{"compound": "RhSbSe", "space_group": "Pmn2₁, no. 31", "method": "r²SCAN", "nearest neighbours (Rh–Se) [Å]": 2.53, "nearest neighbours (Rh–Sb) [Å]": 2.58}
{"compound": "YAuZn", "space_group": "P6₃/mmc, no. 194", "method": "r²SCAN", "nearest neighbours (Au–Zn) [Å]": 2.61, "nearest neighbours (Y–Au) [Å]": 3.14}
{"compound": "AgMnVCl₆", "space_group": "P3̄1c, no. 163", "method": "r2SCAN+U", "nearest neighbours (V–Cl) [Å]": 2.40, "nearest neighbours (Mn–Cl) [Å]": 2.54, "nearest neighbours (Ag–Cl) [Å]": 2.76}
{"compound": "Fr₂CuCl₅", "space_group": "I4mm, no. 107", "method": "r2SCAN+rVV10", "nearest neighbours (Cu–Cl) [Å]": 2.21, "nearest neighbours (Fr–Cl) [Å]": 3.59}